## Sn–La pair (neutral atoms, isolated), lowest state found, classical two-body scattering using the repulsive portion of V(R), COM collision energy
scalar-relativistic PBE0 results
remark: not checked against measurements
momentum-transfer cross section (at 100 eV): 6.06 Å²
momentum-transfer cross section (at 300 eV): 3.77 Å²
momentum-transfer cross section (at 1000 eV): 2.11 Å²
momentum-transfer cross section (at 3000 eV): 1.13 Å²

## K–Sn pair (neutral atoms, isolated), lowest state found, classical two-body scattering using the repulsive portion of V(R), COM collision energy
scalar-relativistic LDA results
remark: not checked against measurements
momentum-transfer cross section (at 100 eV): 4.61 Å²
momentum-transfer cross section (at 300 eV): 2.70 Å²
momentum-transfer cross section (at 1000 eV): 1.40 Å²
momentum-transfer cross section (at 3000 eV): 0.689 Å²

## an isolated pair of neutral Be and Pd atoms, lowest electronic state found, classical scattering by the repulsive part of the potential, by centre-of-mass energy
scalar-relativistic ωB97M-V results
remark: not checked against measurements
momentum-transfer cross section (at 100 eV): 2.20 Å²
momentum-transfer cross section (at 300 eV): 1.22 Å²
momentum-transfer cross section (at 1000 eV): 0.545 Å²
momentum-transfer cross section (at 3000 eV): 0.230 Å²

## Al–Re pair (neutral atoms, isolated), lowest state found, classical two-body scattering using the repulsive portion of V(R), COM collision energy
scalar-relativistic ωB97M-V results
remark: not checked against measurements
momentum-transfer cross section (at 100 eV): 3.90 Å²
momentum-transfer cross section (at 300 eV): 2.36 Å²
momentum-transfer cross section (at 1000 eV): 1.22 Å²
momentum-transfer cross section (at 3000 eV): 0.616 Å²